According to r²SCAN, the Hf_Ta defect in anosovite-type N5Ta3 (4c site, 6-fold coordinated by nitrogen, average site–N distance 2.08 Å) has a distance from the Hf atom to its nearest neighbour, N (charge +3) of 2.08 Å and a displacement of the Hf atom from the lattice site (charge +3) of 0.16 Å.